substitutional fluorine impurity (F_O) in amorphous InGaZnO₄, O site with Zn–O = 1.97 Å and In–O = 2.06, 2.20, 2.21 Å before defect formation | HSE06 (relaxed in HSE06) (remark: a learned potential made the glass; not checked against measurements; one site in one model; the ion has left its site, so it's more like an interstitial near a neutral vacancy) | E_c − ε(+1/-1) 0.06 eV